Calculated properties

Task: estimate the VASP (PBEsol, Makov-Payne) result for threefold-coordinated oxygen vacancy adjacent to Sc and La in polar HfO₂ at Δμ(O) = −2 eV.
Answer: depth of the first electron 1.31 eV, relaxation energy of the first electron 0.829 eV and binding energy 1.51 eV

Q: What does our DFT code (r²SCAN, Freysoldt) give for fourfold vacancy beside Hf and Mg in Y2O3 at Δμ(O) = −2 eV?
A: The depth of the first electron is 2.04 eV, the correlation energy U is 0.851 eV and the binding energy is 0.930 eV.